Within vdW-DF-cx, trigonal MoSn4S10 (P-3m1) is found to have a volume of 21.4 Å³/atom.
Within PBE+D4, rhombohedral LiICl2 (R-3m) is found to have a theoretical smallest direct gap of 1.924 eV.